{"compound": "Mn diffusion along the coincidence interface of Cu(111) with Si-terminated 3C-SiC(111)", "system": "commensurate 13:9 interface supercell, rotated 13.9°, SiC strained -1.4%/-1.4%", "method": "RPBE", "remark": "the same calculation in r2SCAN missed its lab check; an idealized interface", "Mn_Cu–V_Cu pair migration barrier along [1̄01] [eV]": 0.78, "Mn_Cu–V_Cu pair migration barrier along [12̄1] [eV]": 0.78}